Calculated properties

optB86b-vdW gives monolayer PtSe2 on a polar monolayer of α-In2Se3-type Al2Se3 (1×1 on 1×1 cells, the polar layer strained to fit, the polar layer's dipole away from PtSe2, which lies on its sixfold side) (remark: not checked against measurements) a voltage of the top-side vacuum with respect to the bottom-side vacuum of -1.958 V.

optB86b-vdW gives monolayer SnS2 on a polar monolayer of α-In2Se3-type Al2Se3 (1×1 on 1×1 cells, the polar layer strained to fit, the polar layer's dipole towards SnS2, which lies on its fourfold side) (remark: not checked against measurements; rough, as the gap is nearly or fully closed) a voltage of the top-side vacuum with respect to the bottom-side vacuum of 0.948 V.